First-principles data

[ωB97M-V/SMD//B3LYP-D4] the aqueous cleavage of the Si-O bond of Si(CH3)2(OH)-OH (a cluster model of a low-k organosilicate) by acid hydrolysis with H3O⁺, 3 further explicit waters, etchant at 1 mol/L, associative path (remark: this method missed its lab check; probably too high, as the hydronium must stay beside the bond): electronic energy of the reactant complex relative to the separated reactants = -37.9 kJ/mol, electronic energy of the first transition state relative to the separated reactants (Si-O forms and H transfer) = 8.7 kJ/mol, electronic energy of the intermediate relative to the separated reactants (adduct) = -2.0 kJ/mol, electronic energy of the second transition state relative to the separated reactants (Si-O breaks and H transfer) = 8.7 kJ/mol, electronic energy of the product complex relative to the separated reactants = -37.8 kJ/mol
[r2SCAN] InGaZnO4 quenched into the amorphous state at 270 K ps⁻¹, Ga atom (bonded to 4 O; 3.16 Å from the defect) at interstitial H (charge +1; as a hydroxyl; nearest metals Ga at 2.4 Å, Zn at 2.5 Å, Ga at 3.2 Å, Ga at 3.3 Å and In at 3.4 Å) (remark: such values missed their lab check; a learned potential made the glass; the sign means little, as η is near 1): quadrupole coupling C_Q of ⁷¹Ga = -9.6 MHz, field-gradient asymmetry η = 0.95